Formula; Symmetry; Method; Result
Sc6CoAg2; Amm2, #38; r2SCAN meta-GGA; "n(Sc 3d) per atom summed over filled states 1.9; centre of gravity of the occupied Sc 3d states with respect to the Fermi energy -1.27 eV; n(Co 3d) per atom summed over filled states 8.0; centre of gravity of the occupied Co 3d states with respect to the Fermi energy -1.89 eV; n(Ag 4d) per atom summed over filled states 9.7; centre of gravity of the occupied Ag 4d states with respect to the Fermi energy -5.30 eV"
Li2BiIrO6; R3, #146; r2SCAN meta-GGA; "n(Bi 6s) per atom summed over filled states 1.3; centroid of the occupied Bi 6s PDOS (E_VBM = 0) -9.20 eV; n(Bi 6p) per atom summed over filled states 1.2; centroid of the occupied Bi 6p PDOS (E_VBM = 0) -5.20 eV; n(Ir 5d) per atom summed over filled states 6.1; centroid of the occupied Ir 5d PDOS (E_VBM = 0) -5.03 eV"